First-principles data

Q: What does r²SCAN+U give for a configurationally random alloy of YV0.5Co0.5O3 [Pnma]?
A: The ΔE_mix is -44.7 meV per atom, the regular-solution interaction parameter is -0.893 eV per shared site, the net spin magnetic moment per atom is 0.30 Bohr magnetons per atom, the mass per unit volume is 5.81 g cm⁻³ and the volume expansion relative to Vegard's rule is 2.0 %.